formula, system, theory, remark, E_ads for reactive adsorption from the gas phase (negative if exothermic) [eV]
"HI adsorbed on Si(100)-(2×1) with one OH and one H per dimer, all OH on the same side of the row", "coverage 0.85 per nm², reacted: split into I (on Si) and H (on Si), 1 I-H bond opened", RPBE-D3//r2SCAN+rVV10, not checked against measurements; other products may be lower, -0.43